DFT results

When chalcopyrite BeGeP2 is calculated with PBEsol, with HSE06's band energies, the product of the hole mobility and the 3/2 power of the relative DOS effective mass is 200 cm² V⁻¹ s⁻¹ and the μ_h ⊥ c (tetragonal, trigonal or hexagonal) is 430 cm² V⁻¹ s⁻¹.